compound & system & theory & remark & core-level Ta 4f7/2 binding-energy shift (relative to the substrate's own line) [eV] \\
\hline
structurally distorted (100)-oriented cubic TaN with a bare surface & surface Ta atom (bonded to 5 N, and to O of the adsorbate; 0.1 Å below the adsorbate-free surface's top heavy atom; Ta-N 1.96 to 2.72 Å, Ta-adsorbate O 1.92 Å) beside reacted O3 (split into 3 × O (on Ta)), coverage 0.65 × 10¹⁴ cm⁻² & RPBE ΔSCF on r2SCAN+rVV10 geometries & its lab check passed, but had no case like this; the thin slab distorts; the surface is metastable, as it has a lower form; the slab is probably too thin, so it may be 0.4 eV off; other products may be lower & 0.17 \\